First-principles data

- tetragonal ordered Mg0.5Cd0.5Sc (space group No. 123): DFT (PBEsol) orientationally averaged ρλ figure of merit 14.06 10⁻¹⁶ Ω m², product of resistivity and electron mean free path in the ab plane 17.95 10⁻¹⁶ Ω m², bulk resistivity × MFP, c direction 9.808 10⁻¹⁶ Ω m², Poisson's ratio (Hill) 0.273, polycrystalline longitudinal sound velocity 4.965 km/s, transverse wave speed c_T in a polycrystalline solid 2.774 km/s
- trigonal Pt2 S1 Se5 Ti1 (space group No. 156): rVV10 lowest zone-centre optic mode frequency (negative when imaginary) 25.00 cm-1
- La3ScO6 (space group R-3): r2SCAN meta-GGA frequency of the highest optical mode at Γ in the computed cell 564.8 cm-1
- orthorhombic Hf1 O8 Ti2 Zr1 (space group No. 44): DFT (PBEsol) lowest zone-centre optic mode frequency (negative when imaginary) 56.93 cm-1
- tetragonal Ag1 Al1 Ni2 O4 (space group No. 121), +2.4% biaxial strain in the (110) plane, other dimensions held: HSE06 hybrid DFT magnetic moment 0.50 Bohr magnetons per atom
- CaZrPbO5 (space group P-1): EV93 hole eff. mass (directional harmonic avg.) 2.460 m0
- tetragonal Cu4 Y1 Zn2 (space group No. 139), +0.75% biaxial strain in the (001) plane: HSE06 hybrid DFT lowest zone-centre optic mode frequency (negative when imaginary) 95.35 cm-1
- tetragonal Al3 Mg1 Sr1 (space group No. 119): PET-MAD-S 1.6 (machine-learned potential) lowest zone-centre optic mode frequency (negative when imaginary) 124.5 cm-1